We ran PW91 on ScInAlN3 (space group P3m1) (constrained to the ScInGaN3 lattice) and found that its calculated band gap is 1.73 eV. When AlBPSb (space group P3m1) (uniaxial strain ε = +1.6% along [0001]) is calculated with PBE0, the calculated band gap is 1.89 eV. We ran r2SCAN+D3(BJ) on CaPb3 (space group Pm-3m) and found that its calculated band gap is 0.00 eV. When it is measured, the band gap is 0 eV (L1_2, a metal, no gap). We ran r2SCAN on hexagonal titanium diboride (under 1.5 GPa) and found that its calculated band gap is 0.00 eV. Experiment gives TiB2 (P6/mmm) at ambient pressure a band gap of 0 eV (a metal, no gap). When cubic barium difluoride is calculated with LDA, the calculated band gap is 6.76 eV. When it is measured, the band gap is 11.0 eV (cubic fluorite). We ran GW (G₀W₀@PBE) on Na3VSe4 (space group I-43m) and found that its calculated band gap is 1.84 eV. When rorisite (CaFCl) (space group P4/nmm) is calculated with HSEsol, the calculated band gap is 7.13 eV. When SrRh2Ge2 (space group I4/mmm) is calculated with PBEsol, the calculated band gap is 0.00 eV.